{"compound": "oxidative attack of aqueous HO₂⁻ on the Ge–Si bond of the Ge(SiH₃)(OH)₂–SiH₃ cluster model of SiGe", "system": "explicit solvation by 2 extra waters, 1 molar etchant, oxidation in more than one elementary step", "method": "PBE0-D3(BJ)/SMD//B3LYP-D4", "remark": "this method missed its lab check", "Gibbs energy of activation Δ‡G for TS1 measured from the isolated reactants (formation of the Si-O bond, 25 °C) [kJ mol⁻¹]": 23.5, "G_rel of the first intermediate (uncleaved bond) at 25 °C, referenced to the free reactants [kJ mol⁻¹]": 4.0, "ΔG of TS2 vs. separated reactants (Ge–Si cleavage, 25 °C) [kJ mol⁻¹]": 25.5, "free energy of INT2 (bond broken, no replacement group bound) with respect to the isolated reactants at 25 °C [kJ mol⁻¹]": -0.5, "Gibbs energy of the third transition state relative to the separated reactants (Ge-O forming and O-O breaking, 25 °C) [kJ mol⁻¹]": 27.3}
{"compound": "N in a subsurface interstice of the Mo/Si-terminated tetragonal MoSi₂(110) slab", "system": "N areal density 1.9 nm⁻², energetically preferred site in the top 2.15 Å of the solid", "method": "RPBE on rescaled rev-vdW-DF2 geometries", "remark": "the same calculation in rev-vdW-DF2 missed its lab check on pure metals; a host atom moved far off its site", "energy of absorption per N atom from NH₃ gas with release of 3/2 H₂ gas (negative if exothermic) [eV]": 2.21, "E_rel with respect to N_ads [eV]": 2.24}
{"compound": "SiO₂(101) (α-cristobalite, 4.9 single silanols/nm²)", "system": "band of the symmetric N-C stretch of CH2 bonded to C and N (mixed with the rock of CH3 bonded to C; C-C stretch of CH3 bonded to C; one mode per cell) at the reacting site after the step O-H* + Hf(NEt2)4 → O-Hf(NEt2)3* + HNEt2, computational cell 1.6 nm² in area", "method": "rev-vdW-DF2", "remark": "such values missed their lab check in r2SCAN+rVV10; the product may have lower forms", "wave number (harmonic) [cm⁻¹]": 834}
{"compound": "corundum (Al₂O₃)", "system": "chlorine dopant on an oxygen site next to a calcium dopant on an aluminum site (Cl_O–Ca_Al), charge +1, spin 1/2, about C1 symmetry, nucleus: O with 4 Al at 1.87 to 2.22 Å and 1 O at 2.09 Å, with the most spin", "method": "HSE06", "isotropic ¹⁷O hyperfine constant A_iso [MHz]": -64.5, "uniaxial hyperfine constant b of the oxygen-17 nucleus (A∥ = a + 2b) [MHz]": -86.0, "oxygen-17 quadrupole coupling constant (QCC) [MHz]": -8.72, "electric field gradient asymmetry parameter": 0.38, "N↑ − N↓ in the atom's Voronoi cell [electrons]": 0.522, "spin-up minus spin-down s occupation in the atom's PAW sphere [electrons]": 0.012}